DFT-r2SCAN gives substitutional zinc complexed with substitutional carbon in Si (charge -1, Cs but nearly C3v symmetry, atom: the defect's C, with 3 Si and 1 Zn as neighbours) a highest local vibrational mode (LVM) frequency with only this atom allowed to move of 615 1/cm, a second-highest vibrational wavenumber from the single-atom partial Hessian (all other atoms frozen) of 604 1/cm and an Einstein-oscillator wavenumber ν̃_E for one atom vibrating along its axis of smallest force constant in an otherwise rigid lattice of 489 1/cm.
PBEsol at r2SCAN's lattice predicts that C on Si's site next to O on C's site in 4H-SiC (P63mc) (4H polytype, charge 0, Cs symmetry, atom: the defect's C, with 3 C as neighbours) has a highest local vibrational mode (LVM) frequency with only this atom allowed to move of 800 1/cm.
DFT-r2SCAN predicts that C on O's site next to interstitial F in α-quartz SiO2 (P3221) (charge -1, C1 symmetry, atom: the defect's F, with 1 C, 5 O and 4 Si as neighbours) has a highest local vibrational mode (LVM) frequency with only this atom allowed to move of 645 1/cm, a second-highest vibrational wavenumber from the single-atom partial Hessian (all other atoms frozen) of 240 1/cm and an Einstein-oscillator wavenumber ν̃_E for one atom vibrating along its axis of smallest force constant in an otherwise rigid lattice of 185 1/cm.
DFT-r2SCAN predicts that N on O's site in monoclinic HfO2 (P21/c) (charge +2, at a 3-fold site of O, C1 symmetry, atom: the defect's N, with 1 O and 2 Hf as neighbours) has a highest local vibrational mode (LVM) frequency with only this atom allowed to move of 763 1/cm, a second-highest vibrational wavenumber from the single-atom partial Hessian (all other atoms frozen) of 582 1/cm and an Einstein-oscillator wavenumber ν̃_E for one atom vibrating along its axis of smallest force constant in an otherwise rigid lattice of 347 1/cm.